Calculated properties

BaSrNbMoO6 [P4/nmm] was studied in DFT-r2SCAN, where its enthalpy of formation equals -2.92 eV/atom. RbMnVO₄ [P6₃] was studied in r2SCAN+U, where its enthalpy of formation equals -2.34 eV/atom. Within DFT-r2SCAN, BiTiRuO₆ [P312] is found to have a maximum local moment m_max of 1.54 μB, a magnetization of 0.00 T and an energetic preference for ferromagnetism over the lowest-lying alternative ordering of -36 meV per magnetic atom. PbThO₄ [I4₁/a] was studied in DFT-HSE06, where its V/N equals 14.3 Å³ per atom. Within r2SCAN+rVV10, Tl2BrCl [Pmn21] is found to have a V/N of 31.1 Å³ per atom. Within rev-vdW-DF2, TiCl3 [Pm-3m] (remark: the magnetic order is undecided) is found to have a maximum local moment m_max of 0.78 μB, a magnetization of 0.11 T, an absolute value of the spin polarization at EF of 85 % and an energetic preference for ferromagnetism over the lowest-lying alternative ordering of 0.0 meV per magnetic atom. Gd₆S₁₁ [C2] was studied in DFT-PBE, where its density equals 5.80 g/cm³, its formation energy with respect to competing phases equals 73 meV/atom and its cohesive energy of the solid equals 5.07 eV/atom. Within PET-MAD, harmonic (on a structure that the potential relaxed and DFT didn't), Ta₃O₄ [P-1] is found to have a frequency of the softest zone-centre optic mode with a machine-learning interatomic potential (negative when imaginary) of 99 cm^-1, a maximum phonon frequency at Γ from a machine-learned interatomic potential (no NAC) of 635 cm^-1, a minimum phonon frequency over cell-doubling q-points with a machine-learned interatomic potential (negative values denote imaginary frequencies) of 32 cm^-1, a wavenumber of the largest imaginary mode from a machine-learned force field (written as negative, 0 if absent) of 0 cm^-1, a maximum phonon frequency (machine-learning potential) of 638 cm^-1 and a first moment of the normalised phonon DOS from a machine-learned potential of 308 cm^-1.